Calculated properties

* clean monoclinic HfO2(-111), reaction ZrCp(NMe2)3 → Zr(C5H5)(NMe2)2* + NMe2* (dissociative adsorption), 1.31 nm² simulation cell: rev-vdW-DF2//r2SCAN+rVV10 (remark: r2SCAN+rVV10 missed its lab check on barriers) energy of the transition state above the separated reactants -1.50 eV, activation energy of the reverse reaction 1.28 eV
* Pca2₁ Hf0.5Zr0.5O2 with 6.25% Pr on cation sites, compensated by vacancies on 1.56% of O sites, no applied stress, one SQS realization with cell contents Hf15Zr15Pr2O63: GGA-PBEsol (remark: not checked against measurements) bulk modulus (Voigt–Reuss–Hill average) 200 GPa, isotropic aggregate shear modulus, (GV + GR)/2 97 GPa
* bare Si(111), with adatoms and rest atoms (2×2), C atom (in CH3; bonded to 3 H, and to Si of the surface) of reacted GaMe3 (split into C2H6Ga (on Si) and CH3 (on Si)), coverage 0.65 per nm²: r2SCAN on r2SCAN+rVV10 geometries (remark: the real surface's full reconstruction is left out; other products may be lower) atoms-in-molecules (AIM) charge on C in the ground state -0.71 e, net Bader charge of the core-ionized carbon atom, core-hole charge included -1.40 e, number of electrons gained by the adsorbate on core-hole formation from Bader analysis, which overestimates the charge transfer 0.30
* amorphous SiO2 with 4.1 × 10¹⁴ Si-CH3 groups/cm², etch step (*O)2Si(CH3)2 + HF(g) + H2O(g) → (*O)2SiF(CH3) + CH4(g) + H2O(g) (HF replacing CH3, with H2O as the proton's relay), Si site with initial bond lengths Si-O 1.64, 1.65 Å and Si-C 1.84, 1.85 Å, breaking the 1.85 Å bond, 1.45 nm² cell: RPBE//r2SCAN+rVV10 (remark: not checked against measurements; one patch of a glass that a learned potential made; one site of one small amorphous model) total adsorption energy of the two co-adsorbed reactants (negative for exothermic adsorption) -0.41 eV
* amorphous InGaO_x (In/Ga = 1/5), Ga atom (bonded to 4 O at 1.82 to 1.94 Å), pristine structure from quench run 4: LAK on r2SCAN geometries (remark: such values missed their lab check; a learned potential made the glass) ⁷¹Ga QCC (C_Q) 17.2 MHz
* pristine MgO (100) facet, C atom (bonded to 2 F and C, and to O of the surface) of intact adsorbed hexafluorobutadiene, surface coverage 0.71 nm⁻²: PBEsol ΔSCF on r2SCAN+rVV10 geometries (remark: its lab check passed, but had no case like this; at best metastable, as a reacted form is lower; less sure, as electrons probably drifted into a level that the hole pulls down) C 1s BE (vs. E_vac of the adsorbate-free surface, one-point calibration to experiment) 295.06 eV
* amorphous In-Ga-Zn-O (In:Ga:Zn = 2:3:1), 11 O atoms (those within 4 Å of the defect) at an O vacancy holding one H (charge +1; as H on metal; the missing O was bonded to 2 In, 1 Ga and 1 Zn; nearest metals Ga at 2.1 Å, In at 2.2 Å, Zn at 2.3 Å, In at 2.9 Å and Ga at 3.5 Å): r²SCAN (remark: not checked against measurements; a learned potential made the glass; without the cell's charged background, about 0.2 eV higher per unit of positive charge) mean initial-state chemical shift in O 1s binding energy with respect to the same sites in the defect-free host 0.13 eV
* amorphous In2O3, O atom (bonded to 4 In at 2.12 to 2.29 Å), defect-free, quenched sample 6: LAK on r2SCAN geometries (remark: such values missed their lab check; a learned potential made the glass; the sign means little, as η is near 1) ¹⁷O quadrupole coupling constant (C_Q) 1.72 MHz
* β-Si3N4(0001) passivated by 6.0 NH2 and 6.0 NH per nm², etch step (*N)2(*NH)Si(NH2) + HF(g) + H2O(g) → (*N)2SiF(NH2)···*NH2 + H2O(g) (HF adding across the Si-N back bond (to *NH), with H2O as the proton's relay), in-plane supercell area: 1.50 nm2: HSE06-D3(BJ)//r2SCAN+rVV10 (remark: r2SCAN+rVV10 missed its lab check on barriers; a better way to the gas may need less; a lower path may exist) overall barrier height with desorption, max(Ej − Ei) for state j after state i 1.99 eV
* defect complex of an oxygen vacancy and an added hydrogen atom near the a-ZrO2/a-Al2O3 heterointerface, 5.2 Å into the a-Al2O3 from interface 1: r²SCAN (remark: one site in one model; the passivant doesn't stay bonded at the defect; a nearby site is lower; a lower state of another sort isn't counted; includes a wider rearrangement of the stack; its depth differs with its charge; the same calculation in HSE06 missed its lab check) E(+3/+1) − EV, with EV of amorphous ZrO2 1.78 eV
* a parallel bilayer of Bi2Se3 in AbCaB AbCaB stacking, sites lettered from the bottom, anions in capitals: r2SCAN+rVV10 (remark: not checked against measurements) energy relative to AbCaB CaBcA stacking 20.16 meV per unit cell
* thermal ALD of Ni on Ni(111) from Ni(tmeda)Cl2, then HI, then H2, doses: 10 Pa for 2 s then 100 Pa for 10 s then 100 Pa for 10 s, with 5 s purges, tmeda: tetramethylethylenediamine: a mean-field microkinetic model on optB88-vdW//rev-vdW-DF2 (worse than guessing on published processes) (remark: this model missed its lab check; the model has no sink for the precursor's carbon, so any that stays limits growth; no growth of Ni; that may be false, as this functional puts deposition too far uphill) net growth per cycle (GPC) of Ni at 100 °C 0.0099 atoms/nm²
* sublimation 1/2 Al2(tBu)4(CH5N2)2(s) → AlC9H23N2(g) (CH5N2 has SMILES CN[NH-]), molecular crystal, space group P21/c, Z = 4 in the primitive cell, hypothetical structure based on the Ga analogue: r2SCAN+rVV10//rev-vdW-DF2 (remark: the same calculation in rev-vdW-DF2 missed its lab check on differences between like compounds) static energy of sublimation ΔE_sub, phonons and molecular vibrations excluded 174.9 kJ mol⁻¹, approximate solid-to-gas enthalpy change at 298 K (static energy change − 2RT) 169.9 kJ mol⁻¹
* a 5-atom W cluster on bare IrO2(110), unreacted with the surface: r2SCAN+rVV10 (remark: this method missed its lab check; rests on an intact structure that is metastable against reacting with the surface; the thin slab distorts) energy of the heaped or upright form relative to the flat-lying form -0.67 eV
* one Cl guest atom on free-standing monolayer 1H-MoS2 in which one S of the top face is swapped for O: rev-vdW-DF2 on r2SCAN+rVV10 geometries (remark: r2SCAN+rVV10 missed the one such barrier measured; bonds of the sheet break open; new bonds form within the sheet; partly strain, at r2SCAN+rVV10's lattice constant) relative energy ΔE at the permeation TS (vs. free atom) 5.96 eV, energy at the penetration saddle point, ½ Cl2 reference 7.37 eV, transition-state energy for passing through, relative to an adatom on the pristine sheet 6.95 eV
* anatase-phase TiO2 with antimony substituting for 4 of the titanium atoms and 1 titanium vacancy in 12 formula units, most stable configuration found, fully relaxed cell: LDA (remark: the same calculation in r2SCAN+rVV10 missed its lab check; the rutile cell can't hold a distortion that may lower it; these methods wrongly put other TiO2 phases below rutile) relative energy (rutile = 0) 44.9 meV per formula unit
* reaction Ni(tmeda)* → Ni* + tmeda* on Si-terminated NiSi2(111) precovered with 15.6 Ni per nm², 1.15 nm² cell, tmeda: tetramethylethylenediamine: harmonic transition-state theory on r2SCAN+rVV10//rev-vdW-DF2 (remark: the same calculation in rev-vdW-DF2 missed its lab check on clean surfaces' barriers; the barrier may be too high, as the path starts above the reactants' lowest state; the saddle has no imaginary mode on a rigid slab; the program warned about an electronic state) log10 of the forward rate coefficient in s⁻¹ at 200 °C 4.9, log10 of the forward rate coefficient in s⁻¹ at 300 °C 6.1, log10 of the forward rate coefficient in s⁻¹ at 400 °C 6.9, log10(k_rev/s⁻¹) at 300 °C, per site at unit coverages 6.5
* the reaction CH3CH2OH* → CH2CH2OH* + H* on Mo(110) precovered with 1.1 PhMe per nm², 1.75 nm² cell: optB88-vdW//rev-vdW-DF2 (remark: the same calculation in rev-vdW-DF2 missed its lab check on clean surfaces' barriers) forward activation barrier from the adsorbed reactant 0.80 eV, Ea of the reverse step, with the products adsorbed apart as the reference 1.25 eV
* RhCl(CO)2 adsorbed on Al/Rh-terminated RhAl(110) precovered with 5.9 Cl per nm², 1.01 nm² cell: rev-vdW-DF2 (remark: an adsorbed state may be short-lived) longest C-O bond length in the adsorbate 1.17 angstrom, adsorbate Rh–Cl bond length 2.54 angstrom
* amorphous GaZnO_x (Ga/Zn = 1/1), Zn atom (bonded to 4 O; 2.42 Å from the defect) at an O vacancy holding one H (charge -1; as H on metal; the missing O was bonded to 2 Ga and 1 Zn; nearest metals Zn at 1.7 Å, Ga at 1.9 Å, Zn at 2.5 Å, Zn at 3.0 Å and Ga at 3.1 Å): LAK on r2SCAN geometries (remark: such values missed their lab check; a learned potential made the glass; metals trap two of the electrons; includes a lasting rearrangement of the glass) zinc-67 quadrupolar coupling C_Q -15.3 MHz
* amorphous InZnO_x (In/Zn = 1/1), O atom (bonded to 2 In and 2 Zn; 3.47 Å from the defect) at interstitial H (charge -1; as a hydroxyl; nearest metals Zn at 2.5 Å, Zn at 2.6 Å, Zn at 2.7 Å, In at 2.9 Å and Zn at 3.2 Å): LAK on r2SCAN geometries (remark: such values missed their lab check; a learned potential made the glass; it may ionize in a larger cell; metals trap two of the electrons, and in HSE06 such forms are almost never as stable as charge +1) ¹⁷O quadrupole coupling constant (C_Q) -1.59 MHz
* bare (111)-oriented Rh, band of the skeletal bend at CH bonded to two C and Ru (mixed with the skeletal bend at Ru bonded to five C and three Rh; bend of CH bonded to two C and Ru; the higher in wavenumber of 2 such; 2 modes per cell) at the reacting site after the step RuCp2 → Ru(C5H5)* + C5H5*, slab model with a cell area of 1.0 nm²: r2SCAN+rVV10 (remark: the product may have lower forms) relative contribution of the named vibration to the band 52 %
* bare Ge(001)-2×1 surface, reaction SbCl3(g) → SbCl2* + Cl* (dissociative adsorption; the two halves go to opposite ends of two neighbouring dimers) at whichever two nearby dimer atoms give the lowest path (bare Ge and bare Ge), 2.56 nm² simulation cell: RPBE//r2SCAN+rVV10 (remark: not checked against measurements) ΔE_rxn from the separated reactants to the product, at the most favourable site found -1.13 eV
* adsorbate-free Ta (110) facet, C atom (in CH3; bonded to 3 H, and to 3 Ta of the surface; one of 2 alike) of the adsorbed product of the step AlMe2* → AlMe* + Me* (earlier: AlMe3 monomer dissociates at its bond to Me), surface coverage 0.81 nm⁻²: PBEsol ΔSCF on r2SCAN+rVV10 geometries (remark: its lab check passed, but had no case like this; the product may have lower forms) BE(C 1s) relative to the Fermi edge with single-line experimental calibration 284.19 eV